Computed values

Crystal & System & Method & Remark & Result \\
\hline
Ru(0001) + (2×2)-O_hcp at θ = 1/4 & MoO2Cl2 adsorbed on a full inhibitor layer of aniline (bound by aniline → C6H6N* + ½ H2; 4.0 per nm²), 1.76 nm² surface unit cell & transition-state theory on r²SCAN+rVV10 & not checked against measurements; with estimated vibrations & Arrhenius activation energy for molecular desorption (400 °C) 0.58 eV; base-10 logarithm of the Arrhenius A factor for non-dissociative desorption in s⁻¹ at 400 °C 16.4; log10 of the rate coefficient for molecular desorption in s⁻¹ at 250 °C 10.8; log10 of the rate coefficient for molecular desorption in s⁻¹ at 400 °C 12.1; log10 of the rate coefficient for molecular desorption in s⁻¹ at 550 °C 12.9 \\
clean TiN(100) surface & MoCl5 adsorbed on a full inhibitor layer of benzaldehyde (bound by benzaldehyde → benzaldehyde*; 2.2 per nm²), less one molecule per cell,, 1.78 nm² surface unit cell & transition-state theory on rev-vdW-DF2//r²SCAN+rVV10 & not checked against measurements; its electronic state is in doubt; the inhibitors move aside, over an unknown barrier; with estimated vibrations & Arrhenius activation energy for molecular desorption (400 °C) 4.91 eV; log10 of the rate coefficient for molecular desorption in s⁻¹ at 250 °C -28.1; log10 of the rate coefficient for molecular desorption in s⁻¹ at 400 °C -17.5; log10 of the rate coefficient for molecular desorption in s⁻¹ at 550 °C -10.8 \\
amorphous HfO₂ slab terminated by 6.7 F per nm² & tetrakis(ethylmethylamido)hafnium adsorbed, 1.19 nm² surface unit cell & transition-state theory on r²SCAN+rVV10 & not checked against measurements; crowded by its periodic images; one patch of a glass that a learned potential made; the slab has a lower form & Arrhenius activation energy for molecular desorption (250 °C) 2.69 eV; base-10 logarithm of the Arrhenius A factor for non-dissociative desorption in s⁻¹ at 250 °C 23.4; log10 of the rate coefficient for molecular desorption in s⁻¹ at 150 °C -8.6; log10 of the rate coefficient for molecular desorption in s⁻¹ at 250 °C -2.5; log10 of the rate coefficient for molecular desorption in s⁻¹ at 350 °C 1.7; log10 of the rate coefficient for molecular desorption in s⁻¹ at 450 °C 4.6 \\
amorphous SiO₂ film surface with an areal OH density of 4.1/nm² & HfCl4 adsorbed on a full inhibitor layer of (dimethylamino)dimethyl(octyl)silane (bound by SiMe2(nOct)(NMe2) + H* → SiC10H23* + C2H7N; 2.8 per nm²), 1.45 nm² surface unit cell & transition-state theory on ωB97M-V//r²SCAN+rVV10 & not checked against measurements; one patch of a glass that a learned potential made; the slab has a lower form; with estimated vibrations & Arrhenius activation energy for molecular desorption (250 °C) 0.63 eV; log10 of the rate coefficient for molecular desorption in s⁻¹ at 150 °C 9.0; log10 of the rate coefficient for molecular desorption in s⁻¹ at 250 °C 10.4; log10 of the rate coefficient for molecular desorption in s⁻¹ at 350 °C 11.4 \\